Calculated properties

When Ag4Zn2InGa (Cmmm, No. 65) (+1.5% strain along [001], no Poisson relaxation) is calculated with PET-MAD-S 1.6 (machine-learned potential), the softest optical mode frequency at q = 0 (negative if unstable) is 41.38 cm^-1.
We ran r2SCAN on Ru2CuPtO8 (Immm) and found that its average volume per atom is 10.4 Å3/atom.
When Al2S2IBr (Cm, No. 8) is calculated with rVV10, the calculated min. direct gap is 1.705 eV.
When La3GaO (Pm-3m, No. 221) (keeping the La3AlO lattice) is calculated with LDA, the average DOS within approximately ±0.2 eV of the Fermi level is 0.619 states/eV per atom.